Simulation summary

PBEsol run on amorphous SiO2 with a surface OH density of 4.1 nm⁻², band of the scissor of CH2 bonded to C and N (mixed with the antisymmetric deformation of CH3 bonded to C; antisymmetric deformation of CH3 bonded to N; the lower in wavenumber of 2 such; one mode per cell) at the reacting site before the step O-H* + (O)2Hf(NEtMe)2* → (O)3Hf(NEtMe)* + HNEtMe (earlier: Hf(NEtMe)4 binds at O-H and loses NEtMe as HNEtMe, then the grafted group loses NEtMe as HNEtMe to another O-H), 1.5 nm² cell (remark: such values missed their lab check in r2SCAN+rVV10; one small patch, and a learned potential made the glass) finished: band position (harmonic approximation) = 1399 cm^-1